- Ba2PbWO6 (R-3): HSE magnetization M 0.00 Bohr magnetons per atom